{"compound": "gaseous AgH", "method": "ωB97M-V//PBE0-D3(BJ)", "ground-state spin multiplicity (2S+1)": 1}
{"compound": "third transition state in the aqueous cleavage of the Si-O bond of SiF3-OB(OH)2 (a cluster model of borosilicate glass) by OH⁻", "system": "3 further explicit waters, etchant at 1 mol/L, associative path; at this point: Si-O breaks and 3 H transfers", "method": "ωB97M-V/SMD//B3LYP-D4", "Wiberg bond index of the Si–O bond to the leaving group": 0.45, "IAO charge on the central Si atom [e]": 1.93, "leaving O atom charge (IAO) [e]": -0.83}
{"compound": "fcc nickel hydride", "method": "RPBE", "a-axis length [Å]": 3.754, "expt.": "a = 3.74 Å (NaCl type)"}
{"compound": "Mg3Au", "space_group": "P6_3/mmc, #194", "system": "r2SCAN-optimized geometry", "method": "r2SCAN with spin–orbit coupling", "v_F (Fermi-surface average) [×10⁵ m/s]": 9.16}
{"compound": "a-C:H with 36 at.% H (modeled as C96H54)", "system": "one H2O molecule, passing through one cell's bottleneck, a ring of 21 C, centre 1.31 Å from the closest atom of the undisturbed matrix, closest approach of H to C 1.73 Å", "method": "transition-state theory on r2SCAN+rVV10", "remark": "not checked against measurements; the glass is a bond-switching model; may hold only below about 10^3 Pa; for the intact gas, which may also react with the glass; uncertain by an order of magnitude or more; a real film may be far more permeable", "decimal logarithm of the permeability P (mol m⁻¹ s⁻¹ Pa⁻¹) of that simulation cell in the dilute-gas limit at 25 °C": -30.6}
{"compound": "pseudomorphic Os on Rh(100)", "method": "r2SCAN+rVV10", "remark": "this method missed its lab check on wetting", "energy cost per film atom of growing monolayer 1 from strain-free bulk metal (negative when wetting is favoured) [eV]": 0.82, "incremental formation energy per atom of layer 2 vs. unstrained bulk metal [eV]": 0.05, "incremental formation energy per atom of layer 3 vs. unstrained bulk metal [eV]": 0.21, "formation energy of the first monolayer per unit area, from the bulk metal and the bare substrate [J/m2]": 1.84, "mean adatom binding energy in the first ML, gas-phase atom reference (positive = bound) [eV]": 7.74, "E_buried − E_overlayer per film atom, for the first monolayer under the top substrate layer [eV]": -0.84}
{"compound": "wurtzite gallium nitride", "space_group": "P6_3mc, #186", "system": "interstitial chlorine atom, best-case growth conditions for incorporation, μ_Cl = -1.69 eV with the elemental standard state as zero", "method": "r2SCAN with HSE06 band edges", "remark": "a lower state may be missing; not checked against measurements", "E_f(q = +1, E_F = E_VBM) [eV]": 6.00, "E_f(q = -1, E_F = E_VBM) [eV]": 11.27, "formation energy (E_F = E_g/2) [eV]": 7.61}
{"compound": "α-quartz silica", "system": "tellurium dopant on an oxygen site, charge 0, atom: O with 2 Si at 1.61 to 1.63 Å, 3.5 Å from the defect", "method": "r2SCAN", "ground-state q_Bader(O) [e]": -1.61, "O Bader charge variation ΔQ with respect to the perfect lattice [e]": 0.01}